{"formula": "tetragonal BaZn2GeAs", "sg": "I4mm", "xc": "LDA", "theoretical E_g [eV]": 0.00}
{"formula": "2H delafossite CuAlO2", "case": "(10-10) in-plane biaxial strain of +1.6%", "xc": "r2SCAN", "lowest ω_opt(Γ) (< 0 if imaginary) [cm^-1]": 83.78}
{"formula": "rhombohedral RbOsF6", "sg": "R-3", "xc": "AM05", "atomic volume [Å³/atom]": 17.7}
{"formula": "trigonal Hf2Nb2CN3", "sg": "P-3m1", "xc": "OFR2", "N(E) within ~0.2 eV of E_F [states/eV per atom]": 0.318}
{"formula": "SrLaCu4Si4", "sg": "Cmmm", "xc": "LDA", "transverse sound velocity v_t of the polycrystalline aggregate [km s⁻¹]": 3.378, "Debye temperature from elastic wave velocities [K]": 440.9}
{"formula": "tetragonal LuNi2Si2", "sg": "I4/mmm", "case": "+1% axial strain in the [100] direction", "xc": "HSE03+SOC", "theoretical E_g [eV]": 0.00}
{"formula": "hexagonal CoCu2Sn2", "sg": "P-6m2", "xc": "PBEsol", "atomic volume [Å³/atom]": 15.8}
{"formula": "MoInOCl4", "sg": "C2", "xc": "rVV10", "atomic volume [Å³/atom]": 23.7}